DFT results

MoCl4 [Cmmm] | r2SCAN+rVV10 | density 3.28 g cm⁻³ | formation energy with respect to competing phases 40 meV atom⁻¹ | cohesive energy 3.38 eV/atom | DOS at the Fermi level 0.56 per eV per atom [lab value: MoCl4 (phase not stated): cohesive energy 3.37 eV per atom (heats of formation); MoCl4 (α, P-31c): density 3.192 g/cm³]
Cu2UO10P2 [C2/m] | r2SCAN meta-GGA | max. atomic moment 0.71 μB | μ0M 0.00 T | magnetic energy difference ΔE = E_other − EFM (lowest-energy other order) -14 meV per magnetic atom
NiCu2O4 [P-1] | r2SCAN+U | density 5.78 g cm⁻³ | DOS at the Fermi level 0.255 per eV per atom
rhombohedral PbCsF3 | HSE06 hybrid DFT | formation energy from the elements -2.56 eV/atom